Computed values

When the band of the N-C stretch of CH3 bonded to N (mixed with the N-C stretch of CH2 bonded to C and N; one mode per cell) at the reacting site after the step O-H* + (O)2Hf(NEtMe)2* → (O)3Hf(NEtMe)* + HNEtMe (earlier: Hf(NEtMe)4 binds at O-H and loses NEtMe as HNEtMe, then the grafted group loses NEtMe as HNEtMe to another O-H) on a-SiO₂ with 4.1 surface OH sites per nm² (1.5 nm² surface cell) is calculated with r²SCAN+rVV10 (remark: one small patch, and a learned potential made the glass; the product may have lower forms), the mean bond length ⟨r⟩ of the stretching bonds is 1.452 Å, the Cartesian spring constant between the bonded atoms along the internuclear axis is 20.2 eV/Å² and the relative contribution of the named vibration to the band is 39 %. When the band of the symmetric N-C stretch of CH2 bonded to C and N (mixed with the C-C stretch of CH3 bonded to C; rock of CH3 bonded to C; the higher in wavenumber of 2 such; one mode per cell) at the reacting site before the step O-H* + O-SiH2(NEt2)* → (O)2SiH2* + HNEt2 (earlier: SiH2(NEt2)2 binds at O-H and loses NEt2 as HNEt2) on a-InGaZnO₄ with 6.9 surface OH sites per nm² (1.2 nm² surface cell) is calculated with rev-vdW-DF2 (remark: one small patch, and a learned potential made the glass), the mean bond length ⟨r⟩ of the stretching bonds is 1.478 Å. We ran DFT (PBEsol) on the band of the antisymmetric Si-C stretch of CH3 bonded to Si (mixed with the rock of CH3 bonded to Si; one mode per cell) at the reacting site after the step O-H* + SiMe3(NMe2) → O-SiMe3* + HNMe2 on hydroxylated (001)-oriented monoclinic ZrO₂ surface with 7.5 × 10¹⁴ bridging OH/cm² (1.1 nm² surface cell) (remark: the product may have lower forms) and found that its mean bond length ⟨r⟩ of the stretching bonds is 1.871 Å. We ran rev-vdW-DF2 on the band of the Ga-N stretch of N bonded to three Ga and Hf (mixed with the antisymmetric Hf-N stretch of N bonded to three Ga and Hf; symmetric Ga-N stretch of N bonded to three Ga and Hf; the lower in wavenumber of 2 such; one mode per cell) at the reacting site after the step HfCl4 → HfCl3* + Cl* on bare (10-10) facet of GaN (1.0 nm² surface cell) (remark: the product may have lower forms) and found that its mean bond length ⟨r⟩ of the stretching bonds is 2.015 Å. When the band of the C-H stretch of CH3 bonded to N (the 3rd highest in wavenumber of 4 such; one mode per cell) at the reacting site after the step Hf(NMe2)4 → Hf(NMe2)3* + NMe2* on Ru(0001), with a quarter layer of O in hcp hollows (2×2) (1.0 nm² cell) is calculated with r²SCAN+rVV10 (remark: the product may have lower forms), the mean bond length ⟨r⟩ of the stretching bonds is 1.111 Å and the Cartesian spring constant between the bonded atoms along the internuclear axis is 24.7 eV/Å². We ran r²SCAN+rVV10 on the band of the O-H stretch of hydrogen-bonded OH bonded to two Al (the lower in wavenumber of 2 such; one mode per cell) at the reacting site after the step O-SiMe3* + ZnEt2 → O-ZnEt* + SiMe3Et (earlier: SiMe3(NMe2) binds at O-H and loses NMe2 as HNMe2) on hydroxylated (0001) surface of α-Al₂O₃ at a bridging OH coverage of 15.3 nm⁻² (1.4 nm² surface cell) (remark: the product may have lower forms) and found that its mean bond length ⟨r⟩ of the stretching bonds is 0.978 Å, its Cartesian spring constant between the bonded atoms along the internuclear axis is 41.7 eV/Å² and its H···O hydrogen-bond length is 2.04 Å. We ran DFT (PBEsol) on the band of the Al-O stretch of O bonded to Al and two Hf (mixed with the skeletal bend at Hf bonded to six O; one mode per cell) at the reacting site after the step O-H* + AlEt3 → O-AlEt2* + C2H6 on hydroxylated monoclinic HfO2(-111), with 2.3 terminal OH and 2.3 bridging OH per nm² (1.3 nm² cell) (remark: the product may have lower forms) and found that its mean bond length ⟨r⟩ of the stretching bonds is 1.791 Å. When the band of the Hf-Cl stretch of Cl bonded to Hf (one mode per cell) at the reacting site after the step HfCl4 → HfCl3* + Cl* on bare (110) facet of InP (1.5 nm² surface cell) is calculated with r²SCAN+rVV10 (remark: the product may have lower forms), the mean bond length ⟨r⟩ of the stretching bonds is 2.284 Å. We ran DFT (PBEsol) on the band of the N-H stretch of hydrogen-bonded NH2 bonded to Hf and Si (the higher in wavenumber of 2 such; one mode per cell) at the reacting site after the step N-HfCl(NH2)2* + NH3 → N-Hf(NH2)3* + HCl (earlier: HfCl4 binds at N-H and loses Cl as HCl, then NH3 replaces the grafted group's Cl with NH2, releasing HCl (twice)) on β-Si₃N₄(0001) (NH₂: 6.0 nm⁻², NH: 6.0 nm⁻²) (1.5 nm² surface cell) (remark: the product may have lower forms) and found that its mean bond length ⟨r⟩ of the stretching bonds is 1.042 Å. We ran rev-vdW-DF2 on the band of the Si-H stretch of SiH bonded to three Si (one mode per cell) beside the reacting site before the step H2O(g) → OH* + H* (at the two atoms of one dimer (bare Si and bare Ge)) on Si(001)-(2×1) surface terminated with hydrogen except at the reaction site (2.4 nm² surface cell) and found that its mean bond length ⟨r⟩ of the stretching bonds is 1.505 Å. We ran r²SCAN+rVV10 on the band of the antisymmetric Mo-B stretch of B bonded to four Mo (mixed with the antisymmetric stretch of H bonded to B and Mo; one mode per cell) at the reacting site after the step BH3 → BH2* + H* on pristine Mo(110) (1.1 nm² surface cell) (remark: the product may have lower forms) and found that its mean bond length ⟨r⟩ of the stretching bonds is 2.150 Å, its Cartesian spring constant between the bonded atoms along the internuclear axis is 8.5 eV/Å² and its relative contribution of the named vibration to the band is 56 %. When the band of the C-H stretch of CH3 bonded to N (one mode per cell) at the reacting site after the step O-H* + Hf(NMe2)4 → O-Hf(NMe2)3* + HNMe2 on 4H-SiC(0001) with 1 ML of OH atop the surface Si atoms (1.0 nm² surface cell) is calculated with rev-vdW-DF2 (remark: an idealized termination; the product may have lower forms), the mean bond length ⟨r⟩ of the stretching bonds is 1.095 Å.